Computed values

When e + TaCl<sub>5</sub>(PH<sub>3</sub>) → PH<sub>3</sub> + TaCl<sub>5</sub>+ + 2e (dissociative ionization, gas phase) is calculated with ωB97M-V//ωB97X-D3(BJ) (remark: not checked against measurements), the 0 K thermochemical threshold energy is 10.89 eV.